DFT results

Task: estimate the rev-vdW-DF2 result for the band of the rock of CH3 bonded to C (mixed with the skeletal bend at C bonded to three C and N; the 4th highest in wavenumber of 4 such; one mode per cell) at the reacting site after the step O-H* + Mo(NtBu)2(NMe2)2 → O-Mo(NtBu)2(NMe2)* + HNMe2 on hydroxylated (101) face of α-cristobalite SiO$_2$ with 4.9 OH nm⁻² present as single silanols (1.6 nm² supercell) (remark: such values missed their lab check in r2SCAN+rVV10; the product may have lower forms; less sure, as it couples to atoms that were held).
Answer: harmonic frequency ω 551 cm⁻¹

Task: estimate the r2SCAN+rVV10 result for the band of the Si-H stretch of SiH bonded to Cl and two Si (one mode per cell) at the reacting site before the step Cl* + H* → HCl(g) (with both atoms from the first of two neighbouring top atoms that aren't dimerised (SiH-Cl and GeH-H); each site atom also has an outer H) on (2×1) Si(001) with H termination everywhere else (2.4 nm² supercell).
Answer: harmonic frequency ω 2164 cm⁻¹, band position with Morse anharmonic correction 2082 cm⁻¹ and harmonic frequency of the deuterated isotopologue (D replacing H) 1555 cm⁻¹